First-principles data

Os2Al3 [I4/mmm] (0.2 at.% excess Al) was studied in PBEsol + dilute-defect thermodynamics (remark: the same calculation in r2SCAN missed its lab check on diffusion in compounds; a lower path may exist; uses lower magnetic states in which it wasn't relaxed), where its Arrhenius activation energy of D_c for the Al antisite-vacancy pair at 300 °C, including defect formation and migration equals 3.56 eV, its Arrhenius activation energy of D_c for the Os antisite-vacancy pair at 300 °C, including defect formation and migration equals 7.89 eV, its effective E_a of diffusion by the divacancy mechanism at 300 °C, c direction, sum of formation and migration energies equals 6.90 eV, its effective diffusion activation energy, interstitial Al, c direction, 300 °C, including formation and migration contributions equals 6.53 eV and its effective diffusion activation energy, interstitial Os, c direction, 300 °C, including formation and migration contributions equals 8.24 eV.
Cu3Al [Pmmn, #59] (0.2 at.% off stoichiometry on the Al-rich side, lattice constants a < b) was studied in PBEsol + dilute-defect thermodynamics (remark: the same calculation in r2SCAN missed its lab check on diffusion in compounds; a lower path may exist), where its effective activation energy for diffusion along b via the Al antisite-vacancy pair at 300 °C (formation + migration) equals 1.70 eV and its Q_eff for b-axis diffusion via divacancies at 300 °C, E_f + E_m equals 3.69 eV.